Calculated properties

| Crystal | Case | Method | Remark | Result |
|---|---|---|---|---|
| HCOOH(a) → COOH(a) + H(a) on the Rh(111) surface with a preadsorbed chlorine density of 6.0 atoms/nm² | surface cell area 1.01 nm² | rev-vdW-DF2 | this method missed its lab check on clean surfaces' barriers | reaction barrier measured from the adsorbed reactant 0.52 eV; ETS − E(separately adsorbed products) 0.81 eV |
| reaction SiHI* → SiI* + H* on Si-terminated ZrSi2(021) (axes c < a < b) | - | r²SCAN+rVV10//rev-vdW-DF2 | the same calculation in rev-vdW-DF2 missed its lab check | reaction barrier measured from the adsorbed reactant 0.28 eV |
| the reaction Ru(C2H5)Cp(CO)2* → RuCp(CO)2* + C2H5* on Ru(0001) precovered with 10.1 O per nm² | 1.59 nm² cell | RPBE//rev-vdW-DF2 | the reactant is unbound in this method, so this means little; the top lies below the separated reactants or products | reaction barrier measured from the adsorbed reactant -0.30 eV |
| dissociation of adsorbed SiHF3 into SiF3* and H* on Si-terminated NiSi2(111) | - | RPBE//rev-vdW-DF2 | - | reaction barrier measured from the adsorbed reactant 0.82 eV; transition-state energy relative to the gas-phase reactant 0.90 eV |